Formula & Space group & Theory & Result \\
\hline
NbVO4F2 & P3221 & r²SCAN+rVV10 & calculated least direct gap 2.31 eV \\
BaAgAs & P63/mmc, No. 194 & HSEsol & calculated band gap 0.7 eV \\
Ga5Ge2 & Pnma, No. 62 & r2SCAN & volume 24 Å³/atom \\
GaVO4 (gallium vanadate) & P3121, No. 152 & HSE06 & calculated least direct gap 5.39 eV; density 3.06 g/cm³; energy above competing phases -22 meV/atom \\
Li5Fe3Zr2Ti2O15 & C2/c, No. 15 & r2SCAN & bulk modulus 101 GPa \\
Cu4MgO3 & P2/c, No. 13 & r2SCAN & density 5.66 g/cm³; energy above competing phases 62 meV/atom; cohesive energy 4.29 eV/atom \\
Bi2SnTe5 & C2 & r²SCAN+rVV10 & formation energy -0.2 eV/atom \\
Pb3CdZn2O6(OH)6 & P21/c, No. 14 & r²SCAN+rVV10 & energy above competing phases 1 meV/atom \\
Li2InGaSe4 & I-4 & r²SCAN+rVV10 & net magnetic moment 0.0 μB/atom \\
Co2Cu3 & R-3m, No. 166 & r2SCAN & shear modulus 73 GPa; Young's modulus 194 GPa \\
Al2SeF4 & C2/m, No. 12 & r²SCAN+rVV10 & volume 15 Å³/atom \\
Cu4Ti3O8 & R-3m, No. 166 & r2SCAN & density 4.96 g/cm³; energy above competing phases 98 meV/atom; cohesive energy 5.59 eV/atom \\
Sr2SnC3 & C2/m, No. 12 & r²SCAN+rVV10 & volume 23 Å³/atom \\
half-Heusler TaIrSn & - & r2SCAN & formation energy -0.6 eV/atom \\
La2Sn2Te & Amm2 & r2SCAN & calculated band gap 0.0 eV \\
CsV3TeSe2 & P21/m, No. 11 & r²SCAN+D4 & density 5.09 g/cm³; energy above competing phases 35 meV/atom; states at Fermi level 0.37 per eV per atom \\